Compound, System, Theory, Remark, Surface stress along the 3.04 Å cell edge (tensile positive) [N/m], "τ⊥ (surface stress normal to the 3.04 Å cell edge, tension positive) [N/m]", Unsigned shear surface stress along the cell's 3.04 Å side [N/m]
free-standing (001) nanosheet of β-Ga2O3 (C2/m) containing 5 layers of cations, "indices in the a, b, c = 12.2, 3.0, 5.8 Å setting, adsorbate-free", r2SCAN+rVV10, not checked against measurements, -4.36, 3.21, 0.01